DFT results

Y2SnSe4 (R-3m); HSE; calculated electronic band gap: 1.54 eV
L10 InMg, spin polarisation off; r²SCAN; calculated electronic band gap: 0.00 eV
Cd2Ga3P3Se2 (P21); r2SCAN+rVV10; calculated density: 4.92 g/cm3; energy relative to competing phases: 38 meV atom⁻¹; cohesive energy: 3.34 eV per atom
O6RhSc3 (Ia-3); r2SCAN+rVV10; atomic volume: 11.5 Å³/atom
N6SiW3 (P3); r²SCAN; ΔE_f: -0.72 eV per atom
CaPo4Y2 (C2/m); HSE; calculated electronic band gap: 1.16 eV
AlFe5Ga2 (I4/mmm); r²SCAN; net magnetic moment μ: 1.52 μB/atom
Cu3Fe8O16Zn (P1), transition: Curie; HSE06 fit to orders; T_C^MFA (HSE06 total-energy mapping): 808 K; Weiss temperature θ from exchange constants fitted to HSE06 spin-configuration energies: -700 K; magnon bandwidth from HSE06 energy mapping: 118 meV; D_sw (HSE06 energy mapping): 510 meV Å²
CuFeO3 (P63/mmc); r2SCAN+U; calculated density: 5.36 g/cm3; energy relative to competing phases: 186 meV atom⁻¹
Fe3N2S (Cmc21); r²SCAN; calculated density: 4.81 g/cm3; energy relative to competing phases: 62 meV atom⁻¹; cohesive energy: 4.64 eV per atom
Mg2MoSe3 (P-1); r2SCAN+rVV10; calculated density: 5.19 g/cm3; energy relative to competing phases: 38 meV atom⁻¹; cohesive energy: 4.09 eV per atom
La2HfO5 (Pnma); r²SCAN; calculated density: 6.79 g/cm3; energy relative to competing phases: 30 meV atom⁻¹; cohesive energy: 7.32 eV per atom